Simulation summary

ωB97M-V//r2SCAN+rVV10 run on hexagonal wurtzite ZnO(0001) surface hydroxylated with 5.6 bridge-bonded OH per nm², reaction O-H* + SiH2Cl2 → O-SiH2Cl* + HCl (first ligand exchange), slab model with a 1.08 nm² lateral cell (remark: not checked against measurements; the polar slab has an unscreened field) finished: reaction energy for the lowest-energy site found, between separated reactants and separated products = -0.83 eV
r2SCAN+rVV10 run on pristine Ru(0001), reaction Hf(NMe2)4 → C8H23HfN4* + H* (by C-H scission; Hf(NMe2)4 = tetrakis(dimethylamido)hafnium) at a full inhibitor layer of acetic acid (bound by AcOH → C2H3O2* + ½ H2; 7.6 per nm²), less one molecule per cell,, 1.57 nm² of surface per supercell (remark: not checked against measurements; an unconfirmed saddle) finished: transition-state energy relative to the separated reactants = 0.30 eV, activation barrier from the adsorbed state = 0.91 eV, change in transition-state energy on inhibition, inhibited minus uninhibited, most favourable site on each surface = 3.87 eV
DFT (r2SCAN) run on amorphous In-Ga-Zn oxide (In:Ga:Zn = 2:1:1), O atom (neighbours Ga at 1.97 Å (which has 4 O), Ga at 1.99 Å (4 O), Zn at 2.11 Å (4 O), In at 2.30 Å (6 O); 2.21 Å from the defect) at an O vacancy (charge +2; the missing O was bonded to 1 In, 1 Ga and 1 Zn; nearest metals Ga at 2.1 Å, Zn at 2.1 Å, In at 2.3 Å, In at 3.7 Å and In at 3.8 Å) (remark: such values missed their lab check; a learned potential made the glass) finished: nuclear quadrupole coupling constant C_Q of ¹⁷O = -4.06 MHz, EFG tensor asymmetry = 0.71
transition-state theory on HSE06-D3(BJ)//r2SCAN+rVV10 run on amorphous SiO2 with 4.1 OH per nm², reaction O-H* + Ru(EtCp)2 → O-Ru(EtCp)* + EtCpH (Ru(EtCp)2 = bis(ethylcyclopentadienyl)ruthenium) at a full inhibitor layer of 2,2,6,6-tetramethyl-3,5-heptanedione (enol) (bound by Hthd + OH* → C11H19O2* + H2O; 1.4 per nm²), less one molecule per cell,, 1.45 nm² cell, gas at 10 Pa (remark: not checked against measurements; one patch of a glass that a learned potential made; the slab has a lower form; with estimated vibrations) finished: Arrhenius activation energy at 250 °C, relative to the adsorbed state = 1.73 eV, log10 of the first-order rate constant for reaction of the adsorbed species, in s⁻¹, at 250 °C = -3.5, log10 of the backward rate constant (s⁻¹) at 250 °C = 4.9, −kB d ln k_des/d(1/T) of the gaseous product at 250 °C = 1.90 eV, common logarithm of k_des in s⁻¹ for the volatile product at 250 °C = -2.7, log10 of the forward turnover frequency in s⁻¹ at 250 °C, neglecting the reverse reaction = -8.2
r2SCAN-D4//ωB97X-D3(BJ) run on gas-phase ion-pair dissociation e⁻ + GeF2Cl2 → GeFCl2⁺ + F⁻ + e⁻ (remark: not checked against measurements) finished: reaction threshold energy from thermochemistry at 0 K = 10.77 eV
hybrid DFT (HSE06) run on interstitial-type H defect near the boundary of non-crystalline HfO2 on non-crystalline InGaZn4O7, amorphous HfO2 layer, 5.8 Å away from interface 2, bonded to 1 oxygen when the charge is +1 and to 2 hafnium when it is -1 (remark: one site in one model) finished: total spin magnetic moment (q = 0) = 1 Bohr magnetons, shortest bond length of the H atom, to Hf, charge state 0 = 2.373 Å, intrinsic atomic orbital (IAO) partial charge of H in charge state 0 = 0.03 e, maximum Hirshfeld spin moment on a single atom (H), charge state 0 = 0.52 Bohr magnetons
transition-state theory on ωB97M-V//PBE0-D3(BJ) run on gas-phase reaction Co(MeCp)(cod) + NH3 → Co(NH2)(cod) + MeCpH, cod: 1,5-cyclooctadiene (remark: not checked against measurements; the products need a change of spin; the barrier from the reactants' complex may be much higher) finished: log10 of the rate per molecule in s⁻¹ at a co-reactant partial pressure of 100 Pa and 200 °C = -20.4, log10 of the rate per molecule in s⁻¹ at a co-reactant partial pressure of 100 Pa and 300 °C = -16.4, log10 of the rate per molecule in s⁻¹ at a co-reactant partial pressure of 100 Pa and 400 °C = -13.5
DFT (r2SCAN) run on polar o-phase of HfO2 (Pca2₁), ε_biax = +1%, (101) film, monodomain, axes: 1 long, 3 along P (P = 0 in fluorite) (remark: not checked against measurements) finished: C44 = 93 GPa, C55 = 86 GPa, C66 = 129 GPa
harmonic transition-state theory on rev-vdW-DF2 run on hfac* + H2O2* → Hhfac* + OOH* on Rh(111), Hhfac: hexafluoroacetylacetone (enol), hfac: hexafluoroacetylacetonate (remark: this method missed its lab check on barriers; a bond is so stretched that an adsorbate may be little more than its pieces) finished: 300 °C reverse rate constant per site at unit coverages, log10(k/s⁻¹) = 8.9
r2SCAN ΔSCF run on amorphous Al2O3 film with W(110) top and bottom electrodes and 6.2 × 10¹⁴ cm⁻² of extra oxygen, O atom (bonded to 4 Al at 1.77 to 2.22 Å; 5.4 Å into the amorphous Al2O3 from the electrode's outer plane) in a stack (remark: atoms' shifts narrowly missed their lab check; one small model of the interface; the stack has a lower, rebuilt form; the shift's zero is unsure by a few tenths of an eV) finished: oxygen 1s binding energy minus its average over the amorphous Al2O3 region 3 to 5.5 Å away from the metal = -0.10 eV
harmonic transition-state theory on r2SCAN+rVV10//rev-vdW-DF2 run on release of N,N'-dimethylacetamidinate from adsorbed Al(Me-amd)(CH3) as Me-amd*, leaving Al(CH3)*, on Al/Rh-terminated RhAl(110), Me-amd: N,N'-dimethylacetamidinate (remark: the same calculation in rev-vdW-DF2 missed its lab check on barriers) finished: log10 kf(200 °C) in s⁻¹ = 8.4, log10 kf(300 °C) in s⁻¹ = 9.0, log10 kf(400 °C) in s⁻¹ = 9.3, 300 °C reverse rate constant per site at unit coverages, log10(k/s⁻¹) = 9.3
HSE06 ΔSCF on r2SCAN geometries run on c-Si, oxygen–oxygen complex (O_i–O_i), charge 0, atom: O with 2 Si at 1.62 to 1.64 Å, part of the defect (remark: such values missed their lab check; one k-point can split like atoms by about 0.3 eV) finished: O 1s BE shift referenced to the O_i defect with charge 0 = 0.25 eV
LAK run on LuNiGa4 (Cmcm), at the r2SCAN equilibrium geometry, lattice constants ordered a < c < b finished: average Fermi velocity = 7.86 ×10⁵ m/s
r2SCAN+rVV10 run on polar orthorhombic (Pca21) ZrO2 with Ca on 9.38% of the cation sites and compensating vacancies on 4.69% of the O sites, stress-free, one quasi-random Zr29Ca3O61 cell (remark: the polar phase is strongly distorted) finished: average Born effective charge of Ca = 2.54 e, average Born effective charge of Zr = 5.28 e, average Born effective charge of O = -2.63 e
DFT (r2SCAN) run on As-substituted 3C-SiC (F-43m) at a doping level of 1.5×10²¹ atoms/cm³ (3.12% of Si lattice positions), non-SOC calculation, ordered array of neutral impurities, host at its undoped r2SCAN lattice constants (remark: not checked against measurements) finished: Fermi energy measured from the bottom of the conduction band for rigid filling of the undoped host bands with as many electrons = 0.643 eV, density of states at the Fermi energy for a rigid-band model of the pristine host with equal electron density = 4e+21 per eV per cm³
rev-vdW-DF2 run on Ta(CH3) adsorbed on the N termination of epsilon-TaN(10-11) finished: net atoms-in-molecules (AIM) charge of the adsorbate = 0.83 e, adsorption-induced work function change at a coverage of one adsorbate per 1.12 nm² = 0.00 eV, ω_max of the adsorbate (harmonic) = 2987 cm⁻¹
r2SCAN+rVV10//rev-vdW-DF2 run on the reaction MoF6* + Si* → MoF5* + SiF* on Mo(110) (remark: the same calculation in rev-vdW-DF2 missed its lab check; an adsorbed state has a lower form, perhaps behind a barrier; only an estimate, as no saddle converged; further bonds break past the saddle) finished: activation barrier with respect to the separately adsorbed reactants = 0.62 eV
harmonic transition-state theory on RPBE//rev-vdW-DF2 run on reaction H2* + Cl* → HCl* + H* on Ru/Si-terminated CsCl-type RuSi(110) finished: log10 of the site-normalized forward rate constant in s⁻¹ at unit coverages, 200 °C = 5.7, log10 of the site-normalized forward rate constant in s⁻¹ at unit coverages, 300 °C = 6.8, log10 of the site-normalized forward rate constant in s⁻¹ at unit coverages, 400 °C = 7.7, 300 °C reverse rate constant per site at unit coverages, log10(k/s⁻¹) = 10.6
DFT-PBEsol run on Y-substituted polar orthorhombic ZrO2 with Y on 6.25% of cation sites and 1.56% of the O sites vacant to compensate it, Zr30Y2O63 SQS supercell, one configuration, matched to the polar phase's (001) plane at +2% biaxial strain, own lowest-energy orientation (remark: not checked against measurements) finished: computed band-gap energy (counting any defect levels) = 3.39 eV
rev-vdW-DF2 run on elementary step cyclo[CCCH2CCHCHCHCH]* → cyclo[CCCH2CCCHCHCH]* + H* on the Al/Ir-terminated IrAl(110) surface finished: TS C···H distance (bond cleavage) = 1.55 Å, ν‡ (magnitude of the imaginary frequency, fixed slab) = 858 cm⁻¹, Q_ads^TS (Bader, net) = -1.03 e, ZPE difference between transition state and initial state = -0.16 eV
ωB97X-D3(BJ) run on gaseous PhCN⁻, doublet, anion of: benzonitrile finished: lowest Hirshfeld spin population on one C atom that bears no H = 0.06, highest Hirshfeld spin population on one C atom that bears no H = 0.20, lowest Hirshfeld spin population among the CH groups = 0.02, maximum Hirshfeld spin population on a single CH group = 0.29
LAK with a full core hole on r2SCAN geometries run on amorphous In-Ga-Zn oxide (In:Ga:Zn = 1:1:4), O atom (neighbours Zn at 1.95 Å (which has 4 O), In at 2.04 Å (5 O), In at 2.10 Å (6 O)), defect-free, quenched sample 2, 1 eV broadening, energy scale calibrated to ZnO's measured peak (remark: not checked against measurements; a learned potential made the glass) finished: peak absorption cross section at the oxygen K edge (1st peak out of 3) = 0.81 Mb, X-ray absorption cross-section σ at the 2nd of 3 O K-edge peaks = 0.56 Mb, absolute height of the 3rd of 3 oxygen K-edge absorption peaks = 0.65 Mb
hybrid DFT (HSE06) run on Ge dangling bond back-bonded to three Ge atoms near the GeO2/Ge(001) interface (model 2), 2.3 angstroms inside the germanium from interface 1 (remark: one site in one model; one charge is only metastable; this method failed its lab check on Si and SiC) finished: trap energy ET − EV for the +1/0 transition, referenced to the Ge valence band = -0.24 eV, trap energy ET − EV for the 0/-1 transition, referenced to the Ge valence band = -0.02 eV
r2SCAN+rVV10 run on a-Ta2O5 slab with 4.7 surface OH per nm², reaction [C4H9O3P]H* + MoO2Cl2 → [C4H9O3P]MoO2Cl* + HCl at a full inhibitor layer of butylphosphonic acid (bound by BuPO3H2 + OH* → PC4H10O3* + H2O; 4.7 per nm²), 1.27 nm² of surface per supercell (remark: not checked against measurements; one patch of a glass that a learned potential made; the slab has a lower form) finished: transition-state energy relative to the separated reactants = 0.53 eV, activation barrier from the adsorbed state = 1.01 eV, reaction energy before product desorption, relative to the separated reactants = 0.46 eV, overall reaction energy, separated reactants to separated products = 0.17 eV